## ZrMoAl (Imma, no. 74)
r²SCAN results
net magnetic moment: 0.00 μB per atom

## ZnBe2Te3 (Cc)
Boltzmann equation in r2SCAN results
share of the lattice thermal conductivity that is tunnelling between modes at 300 K by the Boltzmann equation in r2SCAN: 0.58 %
ratio of the best direction's lattice thermal conductivity to the worst's at 300 K by the Boltzmann equation in r2SCAN: 1.16
lattice thermal conductivity in its worst direction at 300 K by the Boltzmann equation in r2SCAN: 16.06 W/(m K)
mean width of the phonons, as a share of their frequency, at 300 K by the Boltzmann equation in r2SCAN: 0.53 %
mean lattice thermal conductivity in r2SCAN at 300 K: 17.47 W/(m K)

## Cu₂ZnO₄ (I4₁/amd, no. 141), (001) surface
r2SCAN+U results
surface energy: 0.74 J/m²

## NaAlP₂S₆ (Fdd2, no. 43)
r²SCAN results
bulk modulus: 23 GPa

## CaGa₂P₂ (P6₃/mmc, no. 194)
HSE06 results
computed band gap: 0.80 eV

## Sc₃Bi₂Se (P-3m1, no. 164)
r²SCAN results
mean ε2 of the transitions between bands from 800 to 2500 nm: 16.0
mean absorption of a small sphere in water from 700 to 1350 nm: 5.8 μm² per μm³
mean absorption of a small sphere in water from 400 to 700 nm: 14.3 μm² per μm³

## c-boron monoarsenide
ensemble Monte Carlo (on r2SCAN's valleys corrected by HSE06) results
remark: with couplings borrowed from higher states
drift velocity of electrons at 100 kV/cm: 1.01 10⁷ cm/s

## SrLaGa₃O₇ (Cmm2, no. 35)
r2SCAN, harmonic results
lowest optical phonon at Γ (negative if imaginary) by r2SCAN: 59 cm⁻¹
highest phonon at Γ without the LO shift by r2SCAN: 810 cm⁻¹
lowest phonon among the waves that double the cell (negative if imaginary) by r2SCAN: 41 cm⁻¹
most imaginary phonon (negative, or 0 if there is none) by r2SCAN: 0 cm⁻¹
top of the phonon spectrum by r2SCAN: 822 cm⁻¹
mean phonon frequency by r2SCAN: 336 cm⁻¹